With r²SCAN, we obtain for Bi substituting for Cr in Fr2CrSe2 (space group Ibam) (1 in 6) a N(E) within ~0.4 eV of EF of 0.328 states/eV per atom, a M_tot per cell of 21 μB and a largest atomic spin magnetic moment of 3.958 μB.

Calculations on the V_{Ba} (q = 0) defect in Ba2ScSnO6 (space group #225) (30-atom supercell) with r²SCAN yield a N(E) within ~0.4 eV of EF of 0.853 states/eV per atom.